First-principles data

Compound  Case  Method  Remark  Result
N-Si glass (45 at.% Si, balance N, density 2.443 g/cm³)  -  r²SCAN+rVV10  a learned potential made the glass  average Z*(N) -2.43 e; average Z*(Si) 2.98 e
Ge₀.₅₈Si₀.₄₂O₂ glass  -  r²SCAN+rVV10  a learned potential made the glass  dielectric constant (electronic part) 2.39; ε_static 4.73
amorphous Hf82Lu18 oxide  -  r²SCAN+rVV10  a learned potential made the glass; this method failed its lab check; its conductivities tend to be low  Allen–Feldman thermal conductivity κAF at 300 K 0.848 W m⁻¹ K⁻¹; thermal diffusivity at 300 K 0.332 mm²/s
amorphous In28Zn28Ga26Al18 oxide  -  r²SCAN+rVV10  a learned potential made the glass  Cahill–Pohl κ_min at 300 K 1.0 W m⁻¹ K⁻¹; high-temperature limit of the Cahill-Pohl minimum thermal conductivity 1.1 W m⁻¹ K⁻¹; longitudinal sound speed cL 5.38 km/s; transverse acoustic velocity 2.77 km/s
O-Te glass (33.3 at.% Te, balance O)  C dopant on an O site, mean over sites  HSE06 hybrid DFT  this method failed its lab check; a learned potential made the glass; only 1 of 6 sites gave a value  effective Hubbard U in charge state +1 -0.72 eV
amorphous Al2O3  Mo on Al's site  HSE06 hybrid DFT  this method missed its lab check; a learned potential made the glass  spread (1σ) across sites of the vertical defect level above Ev for charge +3 to +2 0.31 eV; spread (1σ) across sites of the vertical defect level above Ev for charge +2 to +1 0.26 eV; spread (1σ) across sites of the vertical defect level above Ev for charge +1 to +2 0.53 eV; spread (1σ) across sites of the vertical defect level above Ev for charge +1 to 0 0.54 eV; spread (1σ) across sites of the vertical defect level above Ev for charge 0 to +1 0.29 eV; spread (1σ) across sites of the vertical defect level above Ev for charge -1 to 0 0.55 eV
Ge₀.₃₇Ti₀.₃₂Nb₀.₃₁O₂.₁₆ glass  -  r²SCAN with HSE06's shift  a learned potential made the glass  theoretical Eg (Tauc) 4.432 eV; refractive index n at λ = 633 nm 2.014
O-La-Si glass (18.2 at.% La and 18.2 at.% Si, balance O)  Si antisite on the O site  HSE06 hybrid DFT  this method missed its lab check; a learned potential made the glass; only 2 of 6 sites gave a value  spread (1σ) across sites of the vertical defect level above Ev for charge +2 to +1 0.01 eV
Si₀.₃₇B₀.₃₄Y₀.₂₉O₁.₆₉ glass  -  r²SCAN+rVV10  a learned potential made the glass  longitudinal sound speed cL 5.29 km/s; transverse acoustic velocity 2.96 km/s
Si₀.₆₅Na₀.₂₂Ba₀.₁₃O₁.₅₄ glass  -  r²SCAN+rVV10  a learned potential made the glass  gravimetric density 2.851 g/cm³; Young's modulus 50.341 GPa; mean coordination of the cations 4.611; mean bond distance 2.044 angstrom; formation energy E_f -2.928 eV/atom
Fe₀.₈₂P₀.₁₈ glass  -  r2SCAN meta-GGA  a learned potential made the glass; some cells are partly ordered  constant-volume specific heat (harmonic approximation, 500 K) 0.468 J/g·K; constant-volume specific heat (harmonic approximation, 600 K) 0.473 J/g·K
Ta₀.₅₇Ga₀.₃₁Hf₀.₁₂O₂.₁₃ glass  -  r²SCAN+rVV10  a learned potential made the glass; this method failed its lab check; its conductivities tend to be low  kAF (T = 600 K) 0.812 W m⁻¹ K⁻¹
Si-N-O glass (40 at.% N and 20 at.% O, balance Si)  F in an interstitial position  HSE06 hybrid DFT  this method failed its lab check in oxides; a learned potential made the glass; the carrier often lies away from the defect  standard deviation over sites of the 0/-1 transition level above the valence band edge 0.29 eV
Ta₀.₄Ti₀.₃₆Si₀.₂₄ glass  -  r2SCAN meta-GGA  a learned potential made the glass; this method failed its lab check  total thermal conductivity κ_tot at T = 300 K 4.14 W m⁻¹ K⁻¹; κel(300 K) 3.72 W m⁻¹ K⁻¹; phononic thermal conductivity kph at 300 K 0.42 W m⁻¹ K⁻¹
Sn₀.₇₃Zr₀.₂₇O₂ glass  -  r²SCAN+rVV10  a learned potential made the glass  Cahill–Pohl κ_min at 300 K 0.98 W m⁻¹ K⁻¹; high-temperature limit of the Cahill-Pohl minimum thermal conductivity 1.1 W m⁻¹ K⁻¹; longitudinal sound speed cL 5.43 km/s; transverse acoustic velocity 2.84 km/s
Te₀.₄₅Sb₀.₃₇Ge₀.₁₈ glass  -  r²SCAN with HSE06's shift  a learned potential made the glass  refractive index n at λ = 1550 nm 5.450